DFT results

* gallium phosphide, Cd_{Ga}-N_{P} associate, C3v-symmetric defect, net charge -1: RPBE at r²SCAN's lattice mean N–Ga distance over 3 neighbors of the defect N atom in a 64-site cell with one k-point 2.001 angstrom